DFT results

| Compound | Space group | Functional | (ρλ)_max (worst transport axis) [×10⁻¹⁶ Ω m²] |
|---|---|---|---|
| hexagonal Zr2V3Pt | No. 194 | DFT-r2SCAN | 24.6 |